With DFT (r2SCAN), we obtain for a Cu2ZnSiSSe3(010) slab (Cm) (15.4 Å film) a surface energy σ of 0.55 J m-2.
With HSE12, we obtain for an intermetallic Fe2Pd8Au(110) slab (C2/m) (11.2 Å film) a WF of 4.51 eV.
With DFT (LDA), we obtain for an Au(110) slab (C2/m) (9.9 Å film) an electronic DOS in a window of about ±0.4 eV centered on the Fermi energy of 0.273 states/eV per atom.
Calculations on tellurium-site iodine in rubidium gold telluride (RbAuTe) (P6_3/mmc) (1 in 8) with hybrid DFT (HSE06) (remark: doubtful: it includes the strain energy of another functional's geometry) yield an energy of substitution of 0.55 eV.
Calculations on teepleite (Na2H4BO4Cl) with hybrid DFT (HSE06) yield a calculated widest band gap in the vicinity of the Fermi level of 6.706 eV and a calculated energy gap between occupied and unoccupied states of 6.706 eV.
With HSEsol, we obtain for barium scandium silicide (BaScSi) (P4/nmm) a calculated bandgap of 0.00 eV.
With DFT-PBEsol, we obtain for intermetallic K3NaAu2Bi2 (Pm) a K0 of 19 GPa.
With DFT-PBEsol, we obtain for an intermetallic LaPtGa2Al(100) slab (Imm2) (12.8 Å film) a WF of 4.06 eV.
With DFT-PBEsol, we obtain for a (110) film of PdNi4 (about 9 Å thick ({100} on the underlying cubic axes), with Fe for the outermost Pd) an electronic DOS in a window of about ±0.2 eV centered on the Fermi energy of 1.470 states/eV per atom, a degree of spin polarisation around EF of -78.15 % and a largest single-site spin moment (m_max) of 3.172 μ_B.
With LAK, we obtain for the (110) surface of lithium calcium iodide (Li2CaI4) (C2/m) (8.6 Å film) an electron affinity of 2.47 eV.
With DFT-PBEsol, we obtain for sulfur-site chlorine in CdZn2STe2 (Imm2) (1 in 5) an energy of substitution of 0.80 eV.
Calculations on the (10-11) surface of scandium cobalt germanide (ScCo6Ge6) (P6/mmm) (11.3 Å film) with DFT (r2SCAN) yield a mean nearest-neighbor separation of 2.390 angstrom, a z_max − z_min of the slab's atomic positions of 10.29 angstrom and a minimum distance between any two atoms of 2.268 angstrom.
With DFT (r2SCAN), we obtain for a neutral N vacancy (site 1 of 2) in Zr4AlN3 (P63/mmc) (48-atom cell) an average outward breathing displacement of the defect's nearest neighbours of 0.049 angstrom and a maximum host-atom displacement of 0.063 angstrom.
Calculations on an AlSiO3(10-10) slab (P-31m) (4.1 Å film) with HISS yield an electron affinity of 1.81 eV.
With DFT-PBEsol, we obtain for the (010) surface of silver zinc indium sulfide (Ag2ZnIn2S5) (Cm) (6.0 Å film) an electron affinity of 4.90 eV.
With DFT (r2SCAN), we obtain for an intermetallic Co2Pt2Ni3(11-20) slab (R-3m) (3.9 Å film) a WF of 4.81 eV.